{"compound": "(0001) face of 4H-SiC with each surface silicon capped by a single OH group", "system": "band of the O-H stretch of hydrogen-bonded OH bonded to Si (3 modes per cell) at the reacting site before the step O-H* + SiMe3(NMe2) → O-SiMe3* + HNMe2, 1.0 nm² cell", "method": "rev-vdW-DF2", "remark": "not checked against measurements; an idealized termination", "infrared band strength per cell for out-of-plane polarisation [km/mol]": 27}
{"compound": "hydroxylated monoclinic HfO₂(001) (bridging OH density 7.6 nm⁻²)", "system": "band of the O-H stretch of hydrogen-bonded OH bonded to two Hf (2 modes per cell) at the reacting site before the step O-H* + SiMe3(NMe2) → O-SiMe3* + HNMe2, 1.1 nm² cell", "method": "r²SCAN+rVV10", "remark": "not checked against measurements", "infrared band strength per cell for out-of-plane polarisation [km/mol]": 8.2}
{"compound": "α-cristobalite SiO2(101) with 4.9 single silanols per nm²", "system": "band of the O-H stretch of OH bonded to Hf (one mode per cell) at the reacting site after the step Hf-O-H* + HfCl4 → Hf-O-HfCl3* + HCl (earlier: HfCl4 binds at O-H and loses Cl as HCl, then H2O replaces the grafted group's Cl with OH, releasing HCl (three times)), 1.6 nm² cell", "method": "GGA-PBEsol", "remark": "not checked against measurements; the product may have lower forms; rough, from few k-points", "in-plane IR intensity per cell (x + y) [km/mol]": 160}
{"compound": "hydroxylated α-Al₂O₃(0001) with a bridging OH density of 15.3 nm⁻²", "system": "band of the bend of CH bonded to two C and Hf (mixed with the C-C stretch of CH bonded to two C and Hf; the 4th highest in wavenumber of 8 such; 3 modes per cell) at the reacting site after the step O-H* + Hf(MeCp)2Me(OMe) → O-Hf(MeCp)2(OMe)* + CH4, 1.4 nm² cell", "method": "r²SCAN+rVV10", "remark": "not checked against measurements; the product may have lower forms", "infrared band strength per cell for out-of-plane polarisation [km/mol]": 4.3}
{"compound": "2×1-reconstructed (100) face of silicon with each row consisting of identically oriented OH–Si–Si–H dimers", "system": "band of the umbrella of CH3 bonded to N (3 modes per cell) at the reacting site after the step O-H* + Hf(NEtMe)4 → O-Hf(NEtMe)3* + HNEtMe, 1.2 nm² cell", "method": "GGA-PBEsol", "remark": "not checked against measurements; the product may have lower forms", "infrared band strength per cell for out-of-plane polarisation [km/mol]": 0.7}
{"compound": "β-Si3N4(0001) with 6.0 NH2 and 6.0 NH per nm²", "system": "band of the rock of NH2 bonded to Si (7 modes per cell) at the reacting site before the step N-H* + MoCl5 → N-MoCl4* + HCl, 1.5 nm² cell", "method": "GGA-PBEsol", "remark": "not checked against measurements; rough, from few k-points", "in-plane IR intensity per cell (x + y) [km/mol]": 610}
{"compound": "AlN(101̄0) with all Al on-top sites singly occupied by NH₂ and all N on-top sites by H", "system": "band of the rock of CH3 bonded to C (mixed with the C-C stretch of CH3 bonded to C; N-C stretch of CH2 bonded to C and N; the 2nd highest in wavenumber of 3 such; 3 modes per cell) at the reacting site after the step N-H* + Hf(NEtMe)4 → N-Hf(NEtMe)3* + HNEtMe, 0.9 nm² cell", "method": "r²SCAN+rVV10", "remark": "not checked against measurements; noisy force constants; the product may have lower forms", "infrared band strength per cell for out-of-plane polarisation [km/mol]": 2.5}
{"compound": "Ge(100)-(2×1), with one OH and one H on each dimer, and every OH on the same side of the row", "system": "band of the O-H stretch of OH bonded to Ge (one mode per cell) at the reacting site after the step O-H* + Hf(NEtMe)4 → O-Hf(NEtMe)3* + HNEtMe, 1.3 nm² cell", "method": "GGA-PBEsol", "remark": "not checked against measurements; the product may have lower forms; rough, from few k-points", "in-plane IR intensity per cell (x + y) [km/mol]": 190}